Simulation summary

[r²SCAN] AsKLi2 in Pmmn, (100) facet, 8.9 Å slab: E_vac − E_VBM = 3.6 eV
[MS1] CuLaNiY in F-43m: calculated band-gap energy = 0.0 eV
[DFT-LDA] C4CsKN4Ni in C2/c, neutral vacant N site (site 1 of 2), 44-atom host supercell: total spin magnetic moment of the cell = 1 Bohr magnetons, maximum site-projected spin moment = 0.546 Bohr magnetons
[HISS] F3Na2O4SV in P-1, neutral vacant O site (site 4 of 4), 44-atom host supercell: calculated ε(lowest unoccupied) − ε(highest occupied) = 4.489 eV, total spin magnetic moment of the cell = 8 Bohr magnetons, maximum site-projected spin moment = 1.653 Bohr magnetons
[PBEsol+DMFT] AlMnSi in Pnma: largest long-lived d-shell local moment in the paramagnetic state = 0.038 Bohr magnetons, maximum equal-time d-shell moment = 1.725 Bohr magnetons
[HSE12s] GaAl2As2Sb in Imm2, (010) surface, 18.5 Å film: E_vac − E_VBM = 5.1 eV
[r²SCAN] AgAuSb in F-43m: unit-cell edge length a = 6.485 Å
[GGA-PBEsol] AgCu7 in Cmmm, neutral vacant Ag site, 32-atom host supercell: average DOS within approximately ±0.4 eV of the Fermi level = 0.304 states/eV per atom